Computed values

At the r2SCAN+rVV10 level, Zn(H2PO2)2 [Pmma] shows a ΔE$_f$ of -1.2 eV per atom. According to r²SCAN, tetragonal rubidium sodium magnesium hydride (RbNaMg$_2$H$_6$) [P4/mmm] has a high-frequency relative permittivity of 3.37, a lowest Γ-point optical vibrational wavenumber of 63 cm⁻¹ and a highest zone-centre phonon wavenumber with the longitudinal-optical (LO) correction of 1608 cm⁻¹. At the PBE level, orthorhombic SrTh$_2$Pt$_3$ intermetallic [Cmcm] shows a theoretical density of 12.27 g/cm³, an energy above the convex hull of competing phases of -26 meV atom⁻¹, a cohesion energy of 6.24 eV per atom and a density of states at the Fermi energy of 0.68 per eV per atom. At the r²SCAN level, tetragonal CuKrI [P4/nmm] shows an ion-clamped dielectric constant (r²SCAN) of 3.37. According to r²SCAN, the (103) surface plane of tetragonal Pt$_2$IrGa intermetallic [P4/nmm] has a surface formation energy of 1.5 J m⁻². At the VASP (PBEsol) level, germanium-doped GaSb with a dopant concentration of 10^19.7 cm⁻³, annealed at 375 °C after growth at 550 °C, an anion share of 0.5 and a hydrogen partial pressure of 10^−2.5 bar shows a log10 of the free hole concentration p in cm⁻³ of 19.71, a log₁₀(compensating charge density/cm⁻³) of 15.2, a log₁₀ of the solute saturation concentration in cm⁻³ of 20.51 and a supersaturation Δμ of -0.397 eV. At the DFT code (PBEsol) level, MoSe2: monolayer MoSe2 with 1 F, 2 Mo, 1 O and 2 H added, structure 2dece2 shows an energy difference ΔE with respect to the starting configuration of -4.23 eV. According to r2SCAN+rVV10, rhombohedral calcium mercury oxide (CaHgO$_2$) [R$\bar{3}$m] has a hole effective mass in the heaviest direction of 2.33 mₑ, an energy separation between the highest and second-highest valence bands at the VBM k-point of 0.00 eV, a closest approach in energy of the next band to the lowest conduction band in the vicinity of the CBM of 2.27 eV, a minimum VB1–VB2 splitting over states near the VBM of 0.00 eV, a splitting between the spin-up and spin-down conduction band minima of 0.00 eV and a splitting between the spin-up and spin-down valence band maxima of 0.00 eV.